Simulation summary

compound, space group, functional, remark, result
RbInO2, R3m, mBJ, -, computed band gap 3.99 eV
TiZrSnSe6, R3, optB88-vdW, doubtful: it includes the strain energy of another functional's geometry, formation energy -0.95 eV per atom
Zn8S3Se5, R3m, r2SCAN, -, lattice constant a 3.933 Å; lattice constant c 77.11 Å; density 4.891 g/cm³; mean distance to the nearest neighbour 2.387 Å
BaSrCa2O2Te2, P3m1, r²SCAN+D3(BJ), -, computed smallest direct gap 2.362 eV